crystal	system	method	remark	result
an isolated pair of neutral Si and Zn atoms	lowest electronic state found, spin-unrestricted	scalar-relativistic r²SCAN	-	expectation value of the total spin-squared operator S² at r = 0.5 Å 0.00; expectation value of the total spin-squared operator S² at r = 0.6 Å 0.84; expectation value of the total spin-squared operator S² at r = 0.7 Å 0.26; expectation value of the total spin-squared operator S² at r = 0.8 Å 2.01; expectation value of the total spin-squared operator S² at r = 0.9 Å 2.01; expectation value of the total spin-squared operator S² at r = 1 Å 2.01
C$_{6}$H$_{6}$ adsorbed on Al-terminated γ-TiAl(110)	cell cross-section 1.83 nm^2	rev-vdW-DF2	at best metastable in rev-vdW-DF2; a forced packing, past saturation; the program warned about an electronic state	Φ at 4.4 adsorbates per nm² 4.18 eV; Δq$_{Bader}$ per adsorbate (mean, negative for electron gain) at 4.4 nm⁻² -1.32 e
gaseous TiCl4(CO)⁺	doublet, cation of: carbonyltetrachlorotitanium	ωB97X-D3(BJ)	-	minimum center–ligand bond length r(Ti–Cl) 2.112 Å; largest Ti–Cl separation between centre and ligand 2.303 Å; distance between Ti and C 2.295 Å; smallest carbon–titanium–chlorine angle 82 °; maximum C–Ti–Cl valence angle 150 °; Cl-Ti-Cl bond angle (min.) 68 °
amorphous In-Zn oxide (In:Zn = 1:2)	O atom (neighbours Zn at 1.93 Å (which has 4 O), Zn at 2.00 Å (4 O), Zn at 2.17 Å (4 O), In at 2.23 Å (4 O); 2.59 Å from the defect) at interstitial H (charge -1; as H on metal; nearest metals Zn at 1.6 Å, In at 1.9 Å, Zn at 2.7 Å, Zn at 2.8 Å and Zn at 2.8 Å)	HSE06 ΔSCF on r²SCAN geometries	not checked against measurements; a learned potential made the glass; the structure isn't a minimum in HSE06; usually not the lowest form at this charge; without the cell's charged background, about 0.2 eV higher per unit of positive charge	O 1s binding energy relative to the average for oxygen in the defect-free film 0.21 eV
(La, Cl) co-doped rutile TiO$_{2}$ with 2 La replacing Ti and 2 Cl replacing O in 8 formula units	lowest-energy configuration found, relaxed to zero stress, space group P1, ideal rutile axes with a ≤ b, single domain at 0 K and constant strain	LDA	the same calculation in r2SCAN+rVV10 missed its lab check; the rutile cell is probably only metastable; the rutile cell is partly reconstructed; undoped rutile TiO2 comes out much too soft	large-signal permittivity along a over ±1 MV/cm 27.0; a-axis polarisation induced by a field of 1 MV/cm in the less polarisable sense 2.30 μC/cm²; energy storage density at 1 MV/cm along the a axis, in the stiffer sense 1.15 J/cm³; induced dipole moment per unit volume along a at 1 MV/cm (softer bias polarity) 2.31 μC/cm²; energy storage density at 1 MV/cm along the a axis, in the softer sense 1.15 J/cm³
substitutional Ru on the Mo site in freestanding 2H-MoTe$_{2}$ monolayer	-	rev-vdW-DF2	such values missed their lab check	(0/-) defect level above the top of the valence band 1.14 eV; (0/-) defect level below the bottom of the conduction band -0.03 eV; position of the 0/-1 defect transition level relative to E$_{vac}$ -3.94 eV
Cu(111) with an adatom	reaction Cu* + 2 HCl(g) + 2 N2H4(g) → CuCl2(N2H4)2(g) + H2(g) at the added Cu atom (originally bonded to 3 Cu), 1.37 nm^2 surface supercell	RPBE//r²SCAN+rVV10	not checked against measurements	ΔE$_{rxn}$ per atom removed (overall reaction) -1.35 eV
gas-phase electron-impact dissociative ionization e + Zr(NH$_{2}$)$_{2}$ → Zr(NH$_{2}$)⁺ + NH$_{2}$ + 2e	-	B2GP-PLYP-D3(BJ)//ωB97X-D3(BJ)	not checked against measurements; a ground state's spin is unsure	reaction threshold energy from thermochemistry at 0 K 10.27 eV
3C-silicon carbide	Ti-for-C substitution (Ti$_\text{C}$)	DD-RSH-CAM	a charge may not be stable; this method missed its lab check	maximum stable charge state, q$_{max}$ 3 e
hydroxylated α-cristobalite SiO$_{2}$(101) with 4.9 single silanols per nm²	reaction O-SiH2(NEt2)* + O → O-SiH(NEt2)* + OH (hydrogen abstraction by a radical; following O-H* + SiH2(NEt2)2 → O-SiH2(NEt2)* + HNEt2; the grafted Si is bonded to one O of the surface), periodic surface cell, 1.63 nm²	r²SCAN+rVV10	the saddle may be that of another motion	transition-state Bader charge of the reacting Si atom 3.05 e; transition-state Bader charge of the reacting H atom -0.68 e; transition-state Bader charge of the reacting O atom -0.05 e
the aqueous equilibrium [NiCl2(H2O)4] ⇌ [NiCl2(OH)(H2O)3]⁻ + H⁺	-	ωB97M-V/SMD//B3LYP-D4 with 12 explicit outer waters	this method missed its lab check; the method's mean absolute error on like measurements is 1.6 log units	pKa (25 °C) 10.2; standard reaction free energy ΔG° at 25 °C 58.2 kJ/mol
V_O containing one H in amorphous In_1Ga_2Zn_1O_x	averaged across sites	HSE06 + transition-state theory with r²SCAN prefactors	a learned potential made the glass; not checked against measurements; in r2SCAN it would probably ionise first at some sites	log₁₀ Γ (Γ in s⁻¹), minimum-barrier hop from metal-bonded H to hydroxyl, charge +1, T = 100 °C -2.9; log₁₀ Γ (Γ in s⁻¹), minimum-barrier hop from metal-bonded H to hydroxyl, charge +1, T = 250 °C 1.7; log₁₀ Γ (Γ in s⁻¹), minimum-barrier hop from metal-bonded H to hydroxyl, charge +1, T = 400 °C 4.3
AlH3(N(CH3)3) adsorbed on Al-terminated θ-CuAl2(001) precovered with 1.1 dmap per nm²	1.83 nm² cell, dmap: 1-dimethylamino-2-propoxide	RPBE//rev-vdW-DF2	the same calculation in rev-vdW-DF2 missed its lab check on clean surfaces; the surface itself rearranges; the clean surface's cell may differ in width	change in adsorbate binding energy from the clean surface (positive = weakened, negative = strengthened) 0.23 eV
fluorinated (111) facet of bixbyite-structured In$_{2}$O$_{3}$ carrying 3.4 bridging fluorine atoms per square nanometer, after taking up 0.6 HF per square nanometer	removal of one surface atom as InF3(g), 1.78 nm^2 surface supercell	r²SCAN+rVV10	not checked against measurements; an upper bound	removal energy at the easiest site found, with any ligands taken from the surface 6.85 eV
amorphous Si$_{3}$N$_{4}$ film surface with NH$_{2}$ and NH site densities of 4.3 and 4.3 nm⁻², respectively	reaction N-H* + MoCl5 → N-MoCl4* + HCl at a full inhibitor layer of butylamine (bound by BuNH2 → C4H11N*; 1.7 per nm²), less one molecule per cell,, surface cell area 1.16 nm², p = 10 Pa	transition-state theory on r²SCAN+rVV10	not checked against measurements; an unconfirmed saddle; its edge-sharing tetrahedra may be unusually reactive; one patch of a glass that a learned potential made; the separated products may be too high; the slab has a lower form; with estimated vibrations	base-10 logarithm of the per-site net rate in s⁻¹ at 250 °C, assuming no competing reactions 4.1; base-10 logarithm of the per-site net rate in s⁻¹ at 400 °C, assuming no competing reactions 4.1; base-10 logarithm of the per-site net rate in s⁻¹ at 550 °C, assuming no competing reactions 4.0
amorphous InGaZnO4 of low density (5.24 g/cm³)	O atom (neighbours Ga at 1.82 Å (which has 3 O), Zn at 1.92 Å (4 O), Ga at 1.95 Å (5 O); 2.71 Å from the defect) at interstitial H (charge -1; as H on metal; nearest metals Ga at 1.6 Å, Zn at 1.8 Å, Ga at 3.0 Å, Zn at 3.2 Å and Ga at 3.3 Å)	r²SCAN ΔSCF	not checked against measurements; a learned potential made the glass; usually not the lowest form at this charge; without the cell's charged background, about 0.2 eV higher per unit of positive charge	O 1s binding energy relative to the average for oxygen in the defect-free film -0.08 eV
the gas-phase ligand exchange GeH4 + Zn(C2H5)2 → GeH3CH2CH3 + ZnH(C2H5)	-	transition-state theory with Eckart tunneling on PW6B95-D3(BJ)//ωB97X-D3(BJ)	not checked against measurements	log10 rate constant (cm3 molecule-1 s-1, 100 °C, high-P limit) -34.8; log10 rate constant (cm3 molecule-1 s-1, 200 °C, high-P limit) -30.4; log10 rate constant (cm3 molecule-1 s-1, 300 °C, high-P limit) -27.4; log10 rate constant (cm3 molecule-1 s-1, 400 °C, high-P limit) -25.3
reaction Ru(CH2CHCHCH2)(PhEt)* → Ru(PhEt)* + CH2CHCHCH2* on Ru(0001) precovered with 0.6 PhEt per nm²	1.59 nm² cell, PhEt: ethylbenzene	harmonic transition-state theory on r²SCAN+rVV10//rev-vdW-DF2	the same calculation in rev-vdW-DF2 missed its lab check on clean surfaces' barriers; DFT didn't follow the whole path; may be too fast, as any rise to the separated fragments isn't counted	log₁₀ of the forward rate constant k$_{f}$ (s⁻¹) at 200 °C 8.9; log₁₀ of the forward rate constant k$_{f}$ (s⁻¹) at 300 °C 9.8; log₁₀ of the forward rate constant k$_{f}$ (s⁻¹) at 400 °C 10.4; log10 of the unblocked reaction probability per gas-surface encounter at 300 °C (no blocking by the layer) 0.0
Σ57 (871)[-111] symmetric tilt grain boundary in fcc Rh	-	r²SCAN	not checked against measurements	Griffith work of fracture of the perfect crystal on the boundary planes 5.34 J m⁻²
gas-phase reaction SnEt4 + HF → SnEt3F + C2H6	-	PBE0-D3(BJ)	not checked against measurements	ΔH_298K for the reaction -98.7 kJ/mol; ΔS$_{rxn}$ at 298 K and 1 bar 18 J/(mol K)
GaN (gallium nitride)	N vacancy neighboring a Cd-for-Ga substitution (V$_\text{N}$–Cd$_\text{Ga}$), spin state with total moment 1 μB for defect charge +1 and 0 μB for defect charge 0	DD-r²SCAN	one charge is never the lowest (negative U)	generalised configuration coordinate offset ΔQ between the +1 and 0 charge states 3.55 amu^½ Å; maximum atomic displacement between charge states +1 and 0 0.21 Å
gaseous Zn(triaz)2	triaz: 1,3-diisopropyltriazenido	PBE0-D3(BJ)	-	Zn-N internuclear separation (center-ligand) 2.030 Å; q(Zn) of the central atom, IAO 1.30 e; q(Zn) of the central atom from Bader analysis 1.19 e
clean TiN(100)	MoCl5 adsorbed on a full inhibitor layer of 1-hexyne (bound by BuCCH → C6H9* + ½ H2; 5.6 per nm²), simulation cell cross-section 1.78 nm²	transition-state theory on r²SCAN+rVV10	not checked against measurements; it binds more strongly between the inhibitors; the adsorbed precursor is ionized, so this holds only at about one per cell; with estimated vibrations	activation energy for molecular desorption from the Arrhenius equation at 400 °C 1.09 eV; log10 of the prefactor of molecular desorption in s⁻¹ at 400 °C 16.8; log10 of the rate constant for non-dissociative desorption in s⁻¹ at 250 °C 6.3; log10 of the rate constant for non-dissociative desorption in s⁻¹ at 400 °C 8.7; log10 of the rate constant for non-dissociative desorption in s⁻¹ at 550 °C 10.2
the gas-phase dissociative electron attachment e⁻ + Hdmpd → (CH3)2CCHCCH2 + CH3⁻	parent molecule: 2,4-dimethyl-1,3-pentadiene	ωB97M-V//ωB97X-D3(BJ)	not checked against measurements	reaction threshold energy from thermochemistry at 0 K 3.61 eV